First-principles data

Task: estimate the r2SCAN+rVV10 with HSE06 band edges result for hafnium oxide (110) (Pca21) covered by tantalum triselenide (001) (P21/m) (remark: this method failed a lab check: a barrier's change between two metals on one substrate).
Answer: ΦBn 4.44 eV and ΦBp 1.60 eV

Task: estimate the r2SCAN+rVV10 result for the Nb3B2(100) (P4/mbm)/Ta3B2(100) (P4/mbm) interface.
Answer: ideal work of separation (W_sep) 8.16 J/m^2, shortest distance across the interface 1.88 Å and contact potential difference Φ(Nb3B2) − Φ(Ta3B2) 0.923 eV

Task: estimate the r2SCAN+rVV10 result for the zinc selenide (100) (F-43m)/Hg2GeSe4(001) (I-4) interface.
Answer: ideal work of separation (W_sep) 0.836 J/m^2, shortest distance across the interface 2.49 Å and interfacial dipole 0.650 eV

Q: What does r2SCAN+rVV10 give for the iron platinum (101) (P4/mmm)/TmMg(111) (Pm-3m) interface?
A: The ideal work of separation (W_sep) is 3.23 J/m^2, the shortest distance across the interface is 2.68 Å and the contact potential difference Φ(FePt) − Φ(TmMg) is 1.91 eV.